Calculated properties

DFT (r2SCAN) gives Co8Pd (301) (I4/mmm) (outermost layer Co8Pd, subsurface Co8Pd) an outer atoms move out from slab middle (Co) of -0.09 Å and an outer atoms move out from slab middle (Pd) of 0.12 Å.